CdHgSeTe (space group P-4m2) | PBEsol+D3(BJ) | calculated gap between the highest occupied and lowest unoccupied levels: 0.000 eV
As6Ga3In4Sb (space group #8) | r2SCAN+D3(BJ) | calculated gap between the highest occupied and lowest unoccupied levels: 0.000 eV
stannite copper cadmium tin selenide | HSE12s | calculated gap between the highest occupied and lowest unoccupied levels: 0.820 eV
CaCl6CsMn (space group #5), point defect Cl(i) (q = 0), 27-atom supercell | HSE06 | calculated gap between the highest occupied and lowest unoccupied levels: 1.420 eV | cell spin magnetic moment: 11 μB | maximum site-projected spin moment: 3.840 μB